{"compound": "Mo1 Nb3 S7 Se1", "space_group": "P3m1", "method": "PBE+D3(BJ)", "average volume per atom [A^3/atom]": 19}
{"compound": "Lu1 Te2 Tl1", "space_group": "R-3m", "method": "revPBE", "calculated energy band gap [eV]": 0.7}
{"compound": "B1 In1 N1 P1", "space_group": "P-6m2", "method": "rev-vdW-DF2", "mean density of states in a window of roughly ±0.2 eV centred on EF [states/eV per atom]": 0.866}
{"compound": "hcp Ag", "space_group": "P63/mmc", "method": "AM05", "longitudinal wave velocity of the polycrystalline aggregate [km/s]": 3.862, "polycrystalline transverse sound velocity [km/s]": 1.820, "elastic Debye temperature θD [K]": 238.5, "measured": "Ag (Fm-3m): transverse speed of sound 1590 m/s (from measured elastic properties); Ag (fcc): longitudinal speed of sound 3650 m/s (mode not stated in source); Ag (phase not stated): Debye temperature 225 K (limit as T approaches 0 K)"}
{"compound": "CaBe2CS", "space_group": "P3m1", "system": "+3.6% biaxial strain in the (0001) plane", "method": "DFT-PBE", "strain perpendicular to the (0001) plane [%]": -1.423}
{"compound": "Ag3 Au2 In3", "space_group": "Pmm2", "method": "DFT-PBEsol", "mean density of states in a window of roughly ±0.2 eV centred on EF [states/eV per atom]": 0.263}
{"compound": "Ag1 W3", "space_group": "P2/m", "method": "DFT-PBE", "mean density of states in a window of roughly ±0.2 eV centred on EF [states/eV per atom]": 0.664, "mean magnitude of the group velocity on the Fermi surface [10⁵ m/s]": 3.715, "Hill shear modulus [GPa]": 72.83, "E_Hill [GPa]": 198.1, "direction-averaged Drude plasma frequency [eV]": 4.636, "bulk resistivity × MFP, directional mean [10⁻¹⁶ Ω m²]": 11.35}
{"compound": "Au2 Br3 Cs1", "space_group": "Cmcm", "method": "DFT-PBE", "average electron effective mass [m_0]": 0.43}